compound	space group	theory	result
orthorhombic Sc6Zn5	Immm	r2SCAN meta-GGA	volume-specific absorption cross-section σ_abs/V of a small sphere in H₂O (400–700 nm) 19 μm²/μm³; volume-specific absorption cross-section σ_abs/V of a small sphere in H₂O (700–1350 nm) 7.9 μm²/μm³
triclinic Mn2Al13	P-1	r2SCAN meta-GGA	average Bader charge of Mn -2.25 e; average Bader charge of Al 0.35 e
tetragonal YRhGe3	I4mm	r2SCAN meta-GGA	ΔEf -0.65 eV atom⁻¹
trigonal Ba3SrSi2O8	P-3m1	r2SCAN meta-GGA	EFG tensor eigenvalue Vzz for Sr -6.46 ×10²¹ V/m²; asymmetry parameter of the electric field gradient at Sr 0.00; unsigned quadrupole coupling constant (QCC) of Sr 47.6 MHz; highest Sr NQR frequency 7.94 MHz; EFG tensor eigenvalue Vzz for Si -1.88 ×10²¹ V/m²; asymmetry parameter of the electric field gradient at Si 0.00
monoclinic BaFeF5	P21/c	r2SCAN+U shifted to the HSE06 gap	direct absorption edge (α = 1 μm⁻¹) 5.20 eV; theoretical optical absorption onset relative to Eg 0.08 eV; direct absorption edge (α = 10 μm⁻¹) 6.14 eV; coefficient of direct absorption for 589 nm light 0.00 per μm; maximum theoretical PV efficiency for a 0.5-micrometer-thick absorber (direct absorption only) 0.0 %
tetragonal Cs2NbI2Cl4	I4/mmm	r2SCAN+rVV10	ΔEf -1.75 eV atom⁻¹
tetragonal La5Pt2In	I4/mcm	r2SCAN meta-GGA	bare plasma frequency ωpl 2.20 eV; RMS Fermi velocity 2.51 ×10⁵ m/s; product of resistivity and mean free path 27.6 ×10⁻¹⁶ Ω m²; lowest plasma frequency ωp 2.10 eV; ωp,max 2.25 eV; resistivity scaling figure of merit ρλ for the best axis 26.9 ×10⁻¹⁶ Ω m²
monoclinic Ra2N2I	C2/c	r2SCAN+rVV10	N 2p orbital occupancy per atom 3.7; EF-referenced center of mass of the occupied N 2p partial DOS -4.43 eV; I 5p orbital occupancy per atom 5.6; EF-referenced center of mass of the occupied I 5p partial DOS -4.39 eV
PdCrGeO6	P42nm	r2SCAN meta-GGA	Neel temperature 24 K; mean-field transition temperature TMF 35 K; θCW 24 K; magnon energy bandwidth 18 meV; max. magnon speed 2.5 km s⁻¹; minimum magnon velocity v_min 0.96 km s⁻¹
tetragonal VPdAu	I4mm	r2SCAN meta-GGA	unsigned quadrupole coupling constant (QCC) of Pd 53.7 MHz; highest Pd NQR frequency 16.1 MHz
K4ScNp3S8	R-3m	r2SCAN+rVV10	me* 0.55 m₀
BaLaNi4Si2	P-6m2	r2SCAN meta-GGA	orbital-resolved DOS at EF for Ba 5d (eV⁻¹ per Ba atom) 0.59; orbital-resolved DOS at EF for La 5d (eV⁻¹ per La atom) 0.72; orbital-resolved DOS at EF for La 4f (eV⁻¹ per La atom) 0.064; orbital-resolved DOS at EF for Ni 3d (eV⁻¹ per Ni atom) 0.57; orbital-resolved DOS at EF for Si 3p (eV⁻¹ per Si atom) 0.42
tetragonal HfPt9Ga2	P4/mmm	r2SCAN meta-GGA	ε″ (interband, 0.5 eV) 23; ε″ (interband, 0.75 eV) 26; ε″ (interband, 1 eV) 27; ε″ (interband, 1.25 eV) 26; ε″ (interband, 1.5 eV) 25; ε″ (interband, 2 eV) 33
monoclinic Na3Tl2NbSe6	C2/m	r2SCAN+rVV10	⟨V_Bader⟩(Na) 9.7 Å3; ⟨V_Bader⟩(Tl) 23.5 Å3; ⟨V_Bader⟩(Nb) 13.7 Å3; ⟨V_Bader⟩(Se) 34.0 Å3
Sc3HfZr4N8	R-3m	r2SCAN meta-GGA	average Bader charge of Sc 1.79 e; average Bader charge of Hf 2.17 e; average Bader charge of Zr 2.03 e; average Bader charge of N -1.96 e
orthorhombic Pd3Sn2	Ibam	r2SCAN meta-GGA	average Bader charge of Pd -0.45 e; average Bader charge of Sn 0.67 e